Calculated properties

With PBEsol on rescaled r2SCAN geometries, we obtain for a freestanding (112) thin film (t = 0.94 nm) of tetragonal Al3Hf (space group No. 139) (D0₂₂ structure, 4 atomic layers, 300 K, current along [11-1]) (remark: not checked against measurements) a width-normalised Sharvin conductance G_Sh/W of 5.06 G₀/nm, a specific ballistic conductance G_b/A of 0.417 ×10¹⁵ S/m², an area-normalized ballistic conductance relative to bulk of 0.861 and a bulk-normalized conductivity (CRTA, same τ as bulk) of 0.507.
With RPBE on rescaled r2SCAN geometries, we obtain for a freestanding (111) thin film (t = 0.39 nm) of cubic tantalum carbide (space group No. 225) (3 atomic layers thick, Ta-terminated top and bottom, current in the [10-1] direction at 300 K) (remark: not checked against measurements) a width-normalized ballistic conductance at ΔE_F = -0.2 eV of 6.32 G₀/nm, a width-normalized ballistic conductance at ΔE_F = -0.1 eV of 5.07 G₀/nm, a width-normalized ballistic conductance at ΔE_F = +0.1 eV of 4.09 G₀/nm and a width-normalized ballistic conductance at ΔE_F = +0.2 eV of 4.44 G₀/nm.